Computed values

gaseous H2SO4⁺, doublet, cation of: sulfuric acid by ωB97X-D3(BJ) → shortest bond distance r(S–O) 1.456 Å, largest sulfur–oxygen bond length 1.513 Å, length of the O–H bond 0.980 Å
HI* dissociation to H* and I* on the Si-terminated (112) surface of tetragonal WSi2 by r²SCAN+rVV10//rev-vdW-DF2 (remark: not checked against measurements) → reaction energy with each species adsorbed separately -2.08 eV
a-InGaZnO4 (low density, 5.53 g/cc), O atom (bonded to 3 In; 3.27 Å from the defect) at interstitial H (charge -1; as H on metal; nearest metals Zn at 1.6 Å, Ga at 2.0 Å, Zn at 3.0 Å, Zn at 3.1 Å and In at 3.2 Å) by r2SCAN (remark: such values missed their lab check; a learned potential made the glass; usually not the lowest form at this charge) → ¹⁷O QCC (C_Q) 3.83 MHz, electric field gradient asymmetry parameter 0.41
AlB2-type NbB2 [P6/mmm] by r²SCAN with spin–orbit coupling (remark: not checked against measurements) → specific Sharvin conductance, (0001) plane 1.26 ×10¹⁵ S/m², specific Sharvin conductance, (10-10) plane 1.23 ×10¹⁵ S/m², specific Sharvin conductance, (11-20) plane 1.24 ×10¹⁵ S/m², specific Sharvin conductance, (10-11) plane 1.24 ×10¹⁵ S/m², ⟨G/A⟩ in the ballistic limit, averaged over all plane normals 1.24 ×10¹⁵ S/m²